Calculated properties

When the (100) Mg5S4Se surface [I4/mmm] (5.6 Å thick) is calculated with PBEsol, the ionization potential is 4.10 eV.

When the (10-11) facet of strontium silver telluride (SrAg2Te2) [P-3m1] (7.1 Å thick) is calculated with HISS, the ionization potential is 5.15 eV.

We ran v2-sregTM on the (100) facet of rubidium lithium chloride (RbLiCl2) [P4/nmm] (7.1 Å thick) and found that its ionization potential is 6.42 eV.

When a 2D slab of hafnium vanadium tin sulfide (Hf2VSnS8) [P2/m] (1-layer) is calculated with r2SCAN, the ionization potential is 6.56 eV.

When a sheet of Mo2SSe3 [Pmc21] (1 layer) is calculated with optB86b-vdW (remark: doubtful), the ionization potential is 5.79 eV.

We ran sX-LDA on the (11-20) surface of RbScGeBr6 [P312] (7.0 Å film) and found that its ionization potential is 7.22 eV.

When the (100) facet of strontium tin sulfide (SrSnS2) [P2_1/m] (8.4 Å thick) is calculated with r2SCAN, the ionization potential is 4.60 eV.

We ran BEEF-vdW on the (110) facet of calcium titanium oxide (Ca2Ti3O8) [C2/m] (10.4 Å thick) and found that its ionization potential is 6.31 eV.

When the (010) surface of KLiBr2 [Cmcm] (14.5 Å film) is calculated with mBEEF, the ionization potential is 7.09 eV.

When a slab cut parallel to the (100) plane of F3HMgRb2 (film thickness ca. 10 Å, Miller indices {100} in the underlying tetragonal lattice, Cs substitution at the outermost Rb positions) is calculated with SOGGA, the ionization potential is 4.09 eV.

We ran HSE06 on the (11-20) Ca2ClN surface [P6_3/mmc] (9.0 Å thick) and found that its ionization potential is 3.80 eV.

When the (010) surface of Ba3NF3 [P21/m] (10.0 Å film) is calculated with r2SCAN, the ionization potential is 2.13 eV.

When the (001) surface of BeTl2GeTe4 [I-42m] (9.8 Å film) is calculated with HSE06, the ionization potential is 5.12 eV.

We ran HSE06 on the (11-20) surface of RbTlI2 [R3m] (9.8 Å film) and found that its ionization potential is 5.66 eV.

When the (11-20) facet of silver gold aluminum oxide (AgAuAl2O4) [P-6m2] (5.8 Å thick) is calculated with PBEsol, the ionization potential is 4.56 eV.

We ran HSE06@PBE on the (11-20) facet of mercury magnesium telluride (HgMgTe2) [R3m] (9.2 Å thick) and found that its ionization potential is 5.78 eV.

We ran HISS on a (001) film of Y2O3 (about 13 Å thick) and found that its ionization potential is 5.16 eV.

When the (100) BaOSb2Sr3 surface [I4mm] (5.0 Å thick) is calculated with r2SCAN, the ionization potential is 2.42 eV.

We ran r2SCAN on the (100) melilite-type Be2O7SiY2 surface (3.6 Å thick) and found that its ionization potential is 6.26 eV.

We ran r2SCAN on the (010) surface of LiNd2O3H [Immm] (5.5 Å film) and found that its ionization potential is 3.37 eV.

When a 2D slab of magnesium manganese oxide (MgMn2O8) [P-3m1] (2 monolayers) is calculated with LDA, the ionization potential is 8.66 eV.

When the (11-20) facet of palladium zinc fluoride (PdZnF6) [R-3] (5.0 Å thick) is calculated with r2SCAN+D3(BJ), the ionization potential is 8.89 eV.

When a 2D slab of HfSTe [P3m1] (3 monolayers) is calculated with HSE06+D3(BJ), the ionization potential is 4.92 eV.

When the (110) GeIn2S surface [I-42d] (8.5 Å thick) is calculated with WC, the ionization potential is 4.73 eV.

We ran HISS+SOC on a (010) film of LaPTe (about 8 Å thick (on the ordered crystal's own axes), with Se for the outermost Te) and found that its ionization potential is 4.39 eV.

We ran MGGAC on Sr substituting for Ca in a sheet of CaHI (12.5% Sr) and found that its ionization potential is 7.25 eV.

We ran r2SCAN on the (100) AsCsK2O4 surface [I-42m] (6.4 Å thick) and found that its ionization potential is 4.30 eV.

When a sheet of SnI2O6F2 [P21] (2 layers) is calculated with optB88-vdW (remark: doubtful), the ionization potential is 7.80 eV.

We ran mTASK on the (001) facet of lanthanum vanadium oxide (LaVO4) [I4_1/a] (11.9 Å thick) and found that its ionization potential is 6.93 eV.

When a 2D slab of BrLuO is calculated with WC, the ionization potential is 7.08 eV.

When the (11-20) facet of barium thallium arsenide (BaTlAs) [P3m1] (9.2 Å thick) is calculated with r2SCAN, the ionization potential is 3.51 eV.

When the (010) Cd4Se2Te3Zn surface [Imm2] (6.6 Å thick) is calculated with optB88-vdW, the ionization potential is 5.42 eV.